DFT results

- clean GaN(10-10) surface, ordered monolayer of the phosphonic acid C12H27O3P (R-PO(OH)2 → RPO3H* + H*, R = dodecyl, H* on a surface anion), coverage 2.43 molecules nm⁻², 2 per surface cell: optB88-vdW on rev-vdW-DF2 geometries (remark: this kind of calculation missed its lab check; such changes were mostly too negative; protons moved, so the layer isn't quite the equation's product) work function shift relative to the uncoated surface, from the vacuum potential step in the absence of band bending 0.62 eV
- adsorbate-free Al(111) surface, ordered monolayer of the amine C8H19N (R-NH2 → RNH2*, R = octyl), coverage 4.15 molecules nm⁻², 2 per surface cell: rev-vdW-DF2 (remark: this kind of calculation missed its lab check; such changes were mostly too negative; a thicker slab binds a little more weakly; its size may be too small, as electrons may leak into the layer) work function shift ΔΦ on coating -2.48 eV
- bare rutile TiO2(110), ordered monolayer of the alcohol C4H10O (R-OH → RO* + H*, R = butyl, H* on a surface anion), 2.61 molecules per nm², 1 per cell: BEEF-vdW on rev-vdW-DF2 geometries (remark: this kind of calculation missed its lab check; sensitive to the slab's thickness; such changes were mostly too negative) work function shift relative to the uncoated surface, from the vacuum potential step in the absence of band bending -1.35 eV
- bare Au(111), ordered monolayer of the alcohol C4H10O (R-OH → RO* + ½ H2, R = butyl), 4.58 molecules per nm², 1 per cell: BEEF-vdW on rev-vdW-DF2 geometries (remark: this kind of calculation missed its lab check; such changes were mostly too negative; without the herringbone reconstruction) work function shift ΔΦ on coating -0.69 eV
- bare tetragonal SrTiO3(001), TiO2-ended, ordered monolayer of C6H6O (R-OH → RO* + H*, R = phenyl, H* on a surface anion), coverage 3.3 molecules nm⁻², 1 per surface cell: r2SCAN+rVV10 on rev-vdW-DF2 geometries (remark: this kind of calculation missed its lab check; such changes were mostly too negative) work function shift relative to the uncoated surface, from the vacuum potential step in the absence of band bending -0.20 eV
- bare rutile SnO2(110), ordered monolayer of the thiol C11H24OS (R-SH → RS* + H*, R = 11-hydroxyundecyl, H* on a surface anion), 2.33 molecules per nm², 1 per cell: optB88-vdW on rev-vdW-DF2 geometries (remark: this kind of calculation missed its lab check; sensitive to the slab's thickness; such changes were mostly too negative) work function shift relative to the uncoated surface, from the vacuum potential step in the absence of band bending -0.28 eV
- clean RuAl(110) surface, ordered monolayer of the amine C6H7N (R-NH2 → RNH2*, R = phenyl), coverage 3.19 molecules nm⁻², 2 per surface cell: BEEF-vdW on rev-vdW-DF2 geometries (remark: this kind of calculation missed its lab check; r2SCAN+rVV10's magnetism here may be an artefact; such changes were mostly too negative; a ring has leant over, and binds through its carbons) work function shift ΔΦ on coating -1.84 eV
- clean AlN(10-10) surface, ordered monolayer of the phosphonic acid C12H27O3P (R-PO(OH)2 → RPO3H* + H*, R = dodecyl, H* on a surface anion), coverage 2.59 molecules nm⁻², 2 per surface cell: rev-vdW-DF2 (remark: this kind of calculation missed its lab check; such changes were mostly too negative; protons moved, so the layer isn't quite the equation's product) work function shift relative to the uncoated surface, from the vacuum potential step in the absence of band bending 1.11 eV
- bare Rh(111), ordered monolayer of the carboxylic acid C13H10O2 (R-COOH → RCOO* + ½ H2, R = biphenyl-4-yl), 4.6 molecules per nm², 2 per cell: r2SCAN+rVV10 on rev-vdW-DF2 geometries (remark: this kind of calculation missed its lab check; such changes were mostly too negative) work function shift ΔΦ on coating -1.90 eV
- bare wurtzite ZnO(10-10), ordered monolayer of the sulfonic acid C10H5F17O3S (R-SO3H → RSO3* + H*, R = 1H,1H,2H,2H-perfluorodecyl, H* on a surface anion), 2.98 molecules per nm², 1 per cell: optB88-vdW on rev-vdW-DF2 geometries (remark: this kind of calculation missed its lab check; such changes were mostly too negative) work function shift relative to the uncoated surface, from the vacuum potential step in the absence of band bending 0.70 eV
- bare Pt(111), ordered monolayer of the alcohol C12H26O (R-OH → RO* + ½ H2, R = dodecyl), 5 molecules per nm², 1 per cell: rev-vdW-DF2 (remark: this kind of calculation missed its lab check; such changes were mostly too negative) work function shift ΔΦ on coating -1.34 eV
- adsorbate-free Ag(111) surface, ordered monolayer of the sulfonic acid C18H38O3S (R-SO3H → RSO3* + ½ H2, R = octadecyl), coverage 4.63 molecules nm⁻², 1 per surface cell: optB88-vdW on rev-vdW-DF2 geometries (remark: this kind of calculation missed its lab check; such changes were mostly too negative; noisy by about 0.05 eV) work function shift ΔΦ on coating -1.07 eV
- adsorbate-free Ni(111) surface, ordered monolayer of the carboxylic acid C13H26O2 (R-COOH → RCOO* + ½ H2, R = dodecyl), coverage 5.5 molecules nm⁻², 2 per surface cell: rev-vdW-DF2 (remark: this kind of calculation missed its lab check; such changes were mostly too negative) work function shift ΔΦ on coating -1.55 eV
- adsorbate-free Ta(110) surface, ordered monolayer of the carboxylic acid C9H18O2 (R-COOH → RCOO* + ½ H2, R = octyl), coverage 5.21 molecules nm⁻², 2 per surface cell: rev-vdW-DF2 (remark: this kind of calculation missed its lab check; such changes were mostly too negative; a carboxylate has bent over, and binds through its carbon too) work function shift ΔΦ on coating -1.31 eV